{"compound": "In23C40F37", "space_group": "P1", "method": "r2SCAN+rVV10", "shear modulus μ [GPa]": 35, "Young modulus [GPa]": 89}
{"compound": "Li2Zn6MnFeO8(CO3)2", "space_group": "P1", "method": "r2SCAN+U", "shear modulus μ [GPa]": 33, "Young modulus [GPa]": 89}
{"compound": "SbAs (antimony arsenide)", "space_group": "R-3m", "method": "r2SCAN", "shear modulus μ [GPa]": 10, "Young modulus [GPa]": 27}
{"compound": "NaCuMnGeO4", "space_group": "Pc", "method": "r2SCAN+U", "shear modulus μ [GPa]": 22, "Young modulus [GPa]": 62}
{"compound": "MgFe2Al2GeV2O12", "space_group": "R3", "method": "r2SCAN+U", "shear modulus μ [GPa]": 96, "Young modulus [GPa]": 251}
{"compound": "Y2MgSnO6 (yttrium magnesium tin oxide)", "space_group": "P21/c", "method": "r2SCAN", "shear modulus μ [GPa]": 81, "Young modulus [GPa]": 209}
{"compound": "TlCd3O(OH)4F3", "space_group": "P1", "method": "r2SCAN+rVV10", "shear modulus μ [GPa]": 29, "Young modulus [GPa]": 79}
{"compound": "ordered CdTe0.25Se0.75", "space_group": "R3m", "method": "r2SCAN+rVV10", "shear modulus μ [GPa]": 14, "Young modulus [GPa]": 39}
{"compound": "La6Co5GeC5", "space_group": "Pmmm", "method": "r2SCAN", "shear modulus μ [GPa]": 39, "Young modulus [GPa]": 103}
{"compound": "LaYFe2Rh2GeSi3", "space_group": "P4mm", "method": "PBEsol", "shear modulus μ [GPa]": 87, "Young modulus [GPa]": 217}
{"compound": "MnCoB2 (manganese cobalt boride)", "space_group": "Pmc21", "method": "r2SCAN", "shear modulus μ [GPa]": 155, "Young modulus [GPa]": 387}
{"compound": "LiMn3Te4 (lithium manganese telluride)", "space_group": "Pm-3m", "method": "r2SCAN", "shear modulus μ [GPa]": 29, "Young modulus [GPa]": 74}
{"compound": "TiMoCo2Ge2 (titanium molybdenum cobalt germanide)", "space_group": "P-4m2", "method": "r2SCAN+rVV10", "shear modulus μ [GPa]": 106, "Young modulus [GPa]": 269}
{"compound": "YCoGe (yttrium cobalt germanide)", "space_group": "Pnma", "method": "r2SCAN", "shear modulus μ [GPa]": 66, "Young modulus [GPa]": 161}
{"compound": "LuTaRu4Sn2", "space_group": "R-3m", "method": "r2SCAN", "shear modulus μ [GPa]": 115, "Young modulus [GPa]": 291}
{"compound": "intermetallic Co14Ni", "space_group": "P42/mnm", "method": "r2SCAN", "shear modulus μ [GPa]": 68, "Young modulus [GPa]": 183}
{"compound": "Cd2AlAsS2", "space_group": "Imm2", "method": "r2SCAN+rVV10", "shear modulus μ [GPa]": 23, "Young modulus [GPa]": 62}
{"compound": "V3Co3GaGe2", "space_group": "P-62m", "method": "r2SCAN", "shear modulus μ [GPa]": 71, "Young modulus [GPa]": 187}
{"compound": "Au3AlO4 (gold aluminum oxide)", "space_group": "P-1", "method": "r2SCAN", "shear modulus μ [GPa]": 50, "Young modulus [GPa]": 134}
{"compound": "BaSb2O6 (barium antimonate)", "space_group": "P-31m", "method": "r2SCAN+rVV10", "shear modulus μ [GPa]": 44, "Young modulus [GPa]": 116}
{"compound": "La7V8O24", "space_group": "P1", "method": "r2SCAN", "shear modulus μ [GPa]": 83, "Young modulus [GPa]": 217}
{"compound": "SrGa4O7", "space_group": "C2/c", "method": "r2SCAN", "shear modulus μ [GPa]": 38, "Young modulus [GPa]": 100}
{"compound": "YAsO4 (yttrium arsenate)", "space_group": "Cmcm", "method": "r2SCAN", "shear modulus μ [GPa]": 35, "Young modulus [GPa]": 89}
{"compound": "LaYTa2O8 (lanthanum yttrium tantalum oxide)", "space_group": "C2", "method": "r2SCAN", "shear modulus μ [GPa]": 67, "Young modulus [GPa]": 175}